| Formula | Space group | System | Functional | Remark | ⁵⁷Fe isotropic HFC constant [MHz] | Anisotropic ⁵⁷Fe hyperfine coupling constant b (A∥ = a + 2b) [MHz] |
|---|---|---|---|---|---|---|
| 3C-SiC | F-43m | Fe_Si defect, 3C polytype, charge 0, spin 2, about C3v symmetry, nucleus: Fe with 4 C at 1.97 to 1.99 Å, part of the defect and with the most spin | DD-PBE0 on HSE06 geometries | transition-metal guests' couplings missed their lab check; may be spin-contaminated; the orbital term is left out, and may be large | -8.98 | -2.57 |
| beta-Ga2O3 | - | Fe_Ga–In_Ga complex, charge +1, spin 2, on the Ga site with 6 O at a mean 2.00 Å and the Ga site with 6 O at a mean 2.00 Å, about C1 symmetry, nucleus: Fe with 6 O at 1.82 to 2.10 Å, part of the defect and with the most spin | r²SCAN on HSE06 geometries | transition-metal guests' couplings missed their lab check; the ground state is unsure; the orbital term is left out, and may be large | -14.1 | 3.29 |